| Compound | Space group | Case | Functional | Remark | Surface formation energy [J/m^2] |
|---|---|---|---|---|---|
| PtTe2 | P-3m1 | (11-20) surface, 4.1 Å film | PBEsol | doubtful: it includes the strain energy of another functional's geometry | 0.74 |
| tetragonal strontium hafnium oxide | I4/mcm | (100) surface plane, slab thickness = 8.6 Å | PBEsol | - | 1.35 |